## C40 NbSi2 (P6222), (0001) surface, 10.9 Å film
PET-MAD-S 1.6 (machine-learned potential) results
surface formation energy: 2.25 J m-2

## Al₃NPSb(010) slab (Cm), film 3.6 angstroms in thickness
PET-OMAD-S (machine-learned potential) results
surface formation energy: 0.55 J m-2

## Cd3Zn3TeS2Se3 (P31m), (10-10) surface, 6.3 Å film
DFT (PBE) results
surface formation energy: 0.27 J m-2

## Hf₂N₂O(100) slab (C2/m), film 11.1 angstroms in thickness
MACE-MPA-0 (machine-learned potential) results
surface formation energy: 1.54 J m-2

## GeSiO₄(001) slab (P2₁), film 7.1 angstroms in thickness
SevenNet-0 (machine-learned potential) results
surface formation energy: 1.44 J m-2

## ZrVNi4 (C2/m), (100) surface, 7.8 Å film
DFT (PBEsol) results
surface formation energy: 2.38 J m-2

## Sc₂GeHfO₇(010) slab (Cm), film 8.8 angstroms in thickness
BLYP results
remark: doubtful: it includes the strain energy of another functional's geometry
surface formation energy: 0.98 J m-2

## SnSiO₄(100) slab (Pmn2₁), film 4.5 angstroms in thickness
MACE-MPA-0 (machine-learned potential) results
surface formation energy: 1.27 J m-2

## rock salt PbSe(001) slab, film 6.2 angstroms in thickness
DFT (r2SCAN) results
surface formation energy: 0.17 J m-2

## TaSiAs(100) slab (P4/nmm), film 7.0 angstroms in thickness
DFT (PBEsol) results
surface formation energy: 2.15 J m-2

## NiCoSi₄(112̄0) slab (R3̄m), film 7.6 angstroms in thickness
DFT (PBE) results
surface formation energy: 1.48 J m-2

## rock salt InP(001) slab (Fm3̄m), film 10.9 angstroms in thickness
PET-OMat-S (machine-learned potential) results
surface formation energy: 0.30 J m-2
experiment: InP (F-43m): surface energy 0.86 J/m² (single crystal, (110) face, indentation bend fracture)

## chalcopyrite ZnSnP₂(110) slab, film 4.0 angstroms in thickness
DFT (PBEsol) results
surface formation energy: 0.67 J m-2

## SrNi₂Ge₂(100) slab (I4/mmm), film 4.2 angstroms in thickness
PET-OMat-S (machine-learned potential) results
surface formation energy: 0.89 J m-2

## GeSc₂SeTe₃(100) slab (Imm2), film 11.6 angstroms in thickness
DFT (r2SCAN) results
remark: doubtful: it includes the strain energy of another functional's geometry
surface formation energy: 0.12 J m-2

## RbC₈(101̄0) slab (P6/mmm), film 12.8 angstroms in thickness
DFT (LDA) results
surface formation energy: 3.04 J m-2